Calculated properties

PBE run on Al2TaNbO8 (Cm), +1.2% biaxial strain in the (001) plane (remark: doubtful) finished: m_h* (harmonic average over directions) = 3.024 mₑ
vdW-DF2 run on CdHgCl2Br2 (P21/m), +0.8% uniaxial strain along [010] (remark: doubtful) finished: m_h* (harmonic average over directions) = 1.159 mₑ
PBE run on alpha-TeO2 (P41212) finished: m_h* (harmonic average over directions) = 1.917 mₑ
GFN1-xTB (tight binding) run on hexagonal BN, at 2 GPa (remark: doubtful) finished: m_h* (harmonic average over directions) = 1.164 mₑ